Q: What does r2SCAN meta-GGA give for a neutral Zr vacancy (next to 3 C and 3 N) in Hf2Zr3C2N3 (Cm) (30-atom cell, from the pure elements)?
A: The formation energy is 5.38 eV.

Q: What does TM give for V substituting for Sn in Ag2HgSnSe4 (Pmn21) (1 in 4) (remark: doubtful: it includes the strain energy of another functional's geometry)?
A: The substitution energy is -0.13 eV.

Task: estimate the DFT-LDA result for ordered TiCuAl5.5Ga0.5 (No. 1) (distant dopant pair).
Answer: density of states within about 0.4 eV of the Fermi level 0.354 states/eV per atom

Q: What does r2SCAN meta-GGA give for HfZr2Fe7Co2 (C2)?
A: The formation energy is -0.17 eV/atom.

Q: What does r2SCAN meta-GGA give for B4Pd5Pt (No. 5)?
A: The formation energy is -0.18 eV/atom.

Task: estimate the DFT (PBEsol) result for the (100) facet of ordered YAs0.2Sb0.8 (No. 139) (6.4 Å thin film).
Answer: density of states within about 0.2 eV of the Fermi level 0.500 states/eV per atom

Task: estimate the r2SCAN+SOC result for the neutral nitrogen interstitial (N_i) in BNbV (No. 139) (30-atom cell, chemical potentials of the pure elements).
Answer: formation energy 0.72 eV

Task: estimate the DFT (PBEsol) result for the (0001) surface of SnTe2 (P-3m1) (11.4 Å film).
Answer: work function 4.91 eV